Within r2SCAN+rVV10, La3CoTe (space group Pnma) is found to have a mean net atomic charge of La from Bader analysis of 1.06 e, a mean net atomic charge of Co from Bader analysis of -1.76 e and a mean net atomic charge of Te from Bader analysis of -1.43 e. Within r2SCAN+rVV10, Cs8Sb2Se (space group Immm) is found to have a mean net atomic charge of Cs from Bader analysis of 0.66 e, a mean net atomic charge of Sb from Bader analysis of -1.88 e and a mean net atomic charge of Se from Bader analysis of -1.49 e. Fe3Co5 (space group Fmmm) was studied in DFT-r2SCAN, where its mean net atomic charge of Fe from Bader analysis equals 0.18 e and its mean net atomic charge of Co from Bader analysis equals -0.11 e. NiRh3Ir3 (space group P63/m) was studied in DFT-r2SCAN, where its mean net atomic charge of Ni from Bader analysis equals 0.32 e, its mean net atomic charge of Rh from Bader analysis equals 0.04 e and its mean net atomic charge of Ir from Bader analysis equals -0.14 e. Within r2SCAN+rVV10, HfI2Cl2 (space group P2/c) is found to have a mean net atomic charge of Hf from Bader analysis of 2.26 e, a mean net atomic charge of I from Bader analysis of -0.46 e and a mean net atomic charge of Cl from Bader analysis of -0.67 e. K3NaBe2H8 (space group P-3m1) was studied in DFT-r2SCAN, where its mean net atomic charge of K from Bader analysis equals 0.82 e, its mean net atomic charge of Na from Bader analysis equals 0.83 e, its mean net atomic charge of Be from Bader analysis equals 1.62 e and its mean net atomic charge of H from Bader analysis equals -0.82 e. Within DFT-r2SCAN, ZrTaGa (space group P4/nmm) is found to have a mean net atomic charge of Zr from Bader analysis of 1.38 e, a mean net atomic charge of Ta from Bader analysis of 0.15 e and a mean net atomic charge of Ga from Bader analysis of -1.53 e. Sr2ScAlS5 (space group Cmc21) was studied in DFT-r2SCAN, where its mean net atomic charge of Sr from Bader analysis equals 1.55 e, its mean net atomic charge of Sc from Bader analysis equals 1.88 e, its mean net atomic charge of Al from Bader analysis equals 2.34 e and its mean net atomic charge of S from Bader analysis equals -1.47 e. Ta3AlB8 (space group P6/mmm) was studied in DFT-r2SCAN, where its mean net atomic charge of Ta from Bader analysis equals 1.49 e, its mean net atomic charge of Al from Bader analysis equals 2.33 e and its mean net atomic charge of B from Bader analysis equals -0.85 e. BaPb2Sb2 (space group R-3m) was studied in r2SCAN+rVV10, where its mean net atomic charge of Ba from Bader analysis equals 1.27 e, its mean net atomic charge of Pb from Bader analysis equals 0.32 e and its mean net atomic charge of Sb from Bader analysis equals -0.96 e. Within DFT-r2SCAN, Mg2Ni4Ga3 (space group Cmce) is found to have a mean net atomic charge of Mg from Bader analysis of 1.60 e, a mean net atomic charge of Ni from Bader analysis of -0.74 e and a mean net atomic charge of Ga from Bader analysis of -0.09 e. Within DFT-r2SCAN, EuH2SiO4 (space group I-42d) is found to have a mean net atomic charge of Eu from Bader analysis of 1.65 e, a mean net atomic charge of H from Bader analysis of 0.64 e, a mean net atomic charge of Si from Bader analysis of 3.30 e and a mean net atomic charge of O from Bader analysis of -1.56 e. Sc2Pd2Bi (space group P4/mbm) was studied in DFT-r2SCAN, where its mean net atomic charge of Sc from Bader analysis equals 1.59 e, its mean net atomic charge of Pd from Bader analysis equals -1.33 e and its mean net atomic charge of Bi from Bader analysis equals -0.51 e. Within DFT-r2SCAN, Ca5Ge3O (space group I4/mcm) is found to have a mean net atomic charge of Ca from Bader analysis of 1.38 e, a mean net atomic charge of Ge from Bader analysis of -1.80 e and a mean net atomic charge of O from Bader analysis of -1.51 e. Within r2SCAN+rVV10, I-AuBr (space group I41/amd) is found to have a mean net atomic charge of Au from Bader analysis of 0.20 e and a mean net atomic charge of Br from Bader analysis of -0.20 e. KLiSO4 (lithium potassium sulfate) (space group P31c) was studied in DFT-r2SCAN, where its mean net atomic charge of K from Bader analysis equals 0.90 e, its mean net atomic charge of Li from Bader analysis equals 0.91 e, its mean net atomic charge of S from Bader analysis equals 4.09 e and its mean net atomic charge of O from Bader analysis equals -1.47 e. NiP2O7 (space group P21) was studied in r2SCAN+U, where its mean net atomic charge of Ni from Bader analysis equals 1.70 e, its mean net atomic charge of P from Bader analysis equals 3.87 e and its mean net atomic charge of O from Bader analysis equals -1.35 e. Within DFT-r2SCAN, Mg5Rh2 (space group R-3m) is found to have a mean net atomic charge of Mg from Bader analysis of 1.48 e and a mean net atomic charge of Rh from Bader analysis of -3.69 e. Lu3Os (space group Pnma) was studied in DFT-r2SCAN, where its mean net atomic charge of Lu from Bader analysis equals 1.04 e and its mean net atomic charge of Os from Bader analysis equals -3.13 e. Ti4Nb3Sn (space group P4/mmm) was studied in DFT-r2SCAN, where its mean net atomic charge of Ti from Bader analysis equals 0.82 e, its mean net atomic charge of Nb from Bader analysis equals -0.65 e and its mean net atomic charge of Sn from Bader analysis equals -1.36 e. Within r2SCAN+rVV10, CsAlP2SeS6 (space group C2) is found to have a mean net atomic charge of Cs from Bader analysis of 0.85 e, a mean net atomic charge of Al from Bader analysis of 2.36 e, a mean net atomic charge of P from Bader analysis of 1.42 e, a mean net atomic charge of Se from Bader analysis of -0.27 e and a mean net atomic charge of S from Bader analysis of -0.96 e. K2CdPo2 (space group Ibam) was studied in r2SCAN+rVV10, where its mean net atomic charge of K from Bader analysis equals 0.79 e, its mean net atomic charge of Cd from Bader analysis equals 0.40 e and its mean net atomic charge of Po from Bader analysis equals -0.99 e. Zn3In2Ga4 (space group Fmmm) was studied in DFT-r2SCAN, where its mean net atomic charge of Zn from Bader analysis equals -0.01 e, its mean net atomic charge of In from Bader analysis equals 0.19 e and its mean net atomic charge of Ga from Bader analysis equals -0.08 e. KAgAl2Br8 (space group P-3) was studied in r2SCAN+rVV10, where its mean net atomic charge of K from Bader analysis equals 0.90 e, its mean net atomic charge of Ag from Bader analysis equals 0.56 e, its mean net atomic charge of Al from Bader analysis equals 2.36 e and its mean net atomic charge of Br from Bader analysis equals -0.77 e. Within DFT-r2SCAN, Fe4Rh4Pd5 (space group I4/m) is found to have a mean net atomic charge of Fe from Bader analysis of 0.74 e, a mean net atomic charge of Rh from Bader analysis of -0.29 e and a mean net atomic charge of Pd from Bader analysis of -0.36 e. HfZrPt (space group P4/mmm) was studied in DFT-r2SCAN, where its mean net atomic charge of Pt from Bader analysis equals -1.83 e. anatase titanium dioxide was studied in DFT-r2SCAN, where its mean net atomic charge of Ti from Bader analysis equals 2.37 e and its mean net atomic charge of O from Bader analysis equals -1.19 e. Ba2Au4Zn3In (space group P-4m2) was studied in DFT-r2SCAN, where its mean net atomic charge of Ba from Bader analysis equals 1.34 e, its mean net atomic charge of Au from Bader analysis equals -0.97 e, its mean net atomic charge of Zn from Bader analysis equals 0.28 e and its mean net atomic charge of In from Bader analysis equals 0.35 e. Within r2SCAN+U, GaTaVO6 (space group P42nm) is found to have a mean net atomic charge of Ga from Bader analysis of 2.05 e, a mean net atomic charge of Ta from Bader analysis of 3.06 e, a mean net atomic charge of V from Bader analysis of 2.26 e and a mean net atomic charge of O from Bader analysis of -1.23 e. TaRhIrCu (space group F-43m) was studied in DFT-r2SCAN, where its mean net atomic charge of Ta from Bader analysis equals 1.65 e, its mean net atomic charge of Rh from Bader analysis equals -0.63 e, its mean net atomic charge of Ir from Bader analysis equals -1.15 e and its mean net atomic charge of Cu from Bader analysis equals 0.13 e. Within DFT-r2SCAN, MgTa4Ru5 (space group P4/mmm) is found to have a mean net atomic charge of Mg from Bader analysis of 1.58 e, a mean net atomic charge of Ta from Bader analysis of 1.26 e and a mean net atomic charge of Ru from Bader analysis of -1.32 e. AlTiTaO6 (space group P-31c) was studied in DFT-r2SCAN, where its mean net atomic charge of Al from Bader analysis equals 2.59 e, its mean net atomic charge of Ti from Bader analysis equals 2.36 e, its mean net atomic charge of Ta from Bader analysis equals 3.10 e and its mean net atomic charge of O from Bader analysis equals -1.34 e.